First-principles data

compound; space group; system; functional; remark; result
IrGeTe4; P2/m; -; OFR2; -; DOS near E_F (about ±0.2 eV) 0.385 states/eV per atom
WBO4; I-4; -; r2SCAN-L; -; DOS near E_F (about ±0.2 eV) 0.706 states/eV per atom
Hf3PdNi2; P4/mmm; -; LDA (VWN); -; DOS near E_F (about ±0.2 eV) 0.981 states/eV per atom
NbNi5; F-43m; at 1.5 GPa; rev-vdW-DF2; -; DOS near E_F (about ±0.2 eV) 0.763 states/eV per atom
PtCu2Al4; C2/m; -; MS0; -; DOS near E_F (about ±0.2 eV) 0.346 states/eV per atom
Sc3Ag2In; P4/mmm; -; revTPSS; -; DOS near E_F (about ±0.2 eV) 0.851 states/eV per atom
Nb7Sn; I4/mmm; -1.2% biaxial strain in the (110) plane; DFT-PBEsol; -; "DOS near E_F (about ±0.2 eV) 1.154 states/eV per atom; strain-induced change in total energy 3.547 meV atom⁻¹; average in-plane normal stress (+ tensile, − compressive) -2.495 GPa"
Sr2In6Si; P-3m1; -; WC; -; DOS near E_F (about ±0.2 eV) 0.472 states/eV per atom
TiMoAs2; Pmc21; -1% uniaxial strain along [001]; SOGGA; -; "DOS near E_F (about ±0.2 eV) 0.400 states/eV per atom; strain-induced change in total energy 1.021 meV atom⁻¹; σ (uniaxial, tension positive) -1.922 GPa"
La3SnO2; I4/mmm; -; DFT-PBEsol; -; DOS near E_F (about ±0.2 eV) 0.404 states/eV per atom
Co6N; P-31m; spins alternating (0001) planes; MGGAC; -; "DOS near E_F (about ±0.2 eV) 0.753 states/eV per atom; maximum atom-resolved spin moment 1.563 Bohr magnetons"
VZrCN; P4mm; on the lattice of TiZrCN; OFR2; -; DOS near E_F (about ±0.2 eV) 0.546 states/eV per atom
Zr4InBi; Cmmm; -; WC; -; DOS near E_F (about ±0.2 eV) 0.814 states/eV per atom
Co5AlCu; I4mm; -0.8% biaxial strain in the (001) plane; DFT-PBEsol; -; "DOS near E_F (about ±0.2 eV) 1.090 states/eV per atom; spin polarization P close to the Fermi level -61.00 %; maximum atom-resolved spin moment 1.662 Bohr magnetons; strain-induced change in total energy 0.616 meV atom⁻¹; average in-plane normal stress (+ tensile, − compressive) -1.078 GPa"
trizinc diarsenide; P-3m1; -; WC; -; DOS near E_F (about ±0.2 eV) 0.238 states/eV per atom
Ti2MnPt2CuSn2; P-4m2; -; DFT-r2SCAN; doubtful; "DOS near E_F (about ±0.2 eV) 0.533 states/eV per atom; spin polarization P close to the Fermi level -46.46 %; arithmetic mean of the Voigt and Reuss shear moduli 36.97 GPa; Young's modulus E in the Hill approximation 102.2 GPa; C11 198.1 GPa; C12 96.36 GPa"